* NiMnP in P-62m: r2SCAN meta-GGA mean on site force constant (Mn) 119 N/m, mean on site force constant (Ni) 147 N/m, mean on site force constant (P) 184 N/m
* Sn2Sc in I4_1/amd: r2SCAN meta-GGA rms displacement at 298 K (Sc, c) 0.092 Å, rms displacement at 298 K (Sc, perpendicular to c) 0.092 Å, rms displacement at 298 K (Sn, c) 0.104 Å, rms displacement at 298 K (Sn, perpendicular to c) 0.090 Å